Computed values

Calculations on Vac_Ta^{0} (next to 4 Ta and 12 V) in TiTa3V8 (space group P3m1) (36-atom cell, from the pure elements) with PET-OMat-S (machine-learned potential) yield an E_form of 5.08 eV. Calculations on Co6NiAgCu4 (space group Cm) with r²SCAN yield an electronic DOS in a window of about ±0.4 eV centered on the Fermi energy of 0.739 states/eV per atom, a DOS spin polarization near E_F of -62.54 %, a polycrystalline shear modulus in the Voigt-Reuss-Hill approximation of 64.92 GPa, a Young's modulus (Voigt–Reuss–Hill average) of 172.6 GPa, a max. atomic spin moment m_s of 1.995 μB and a formation energy referenced to the Amm2 phases of Co3AgCu2 and Co3NiCu2 of 15.50 meV atom⁻¹.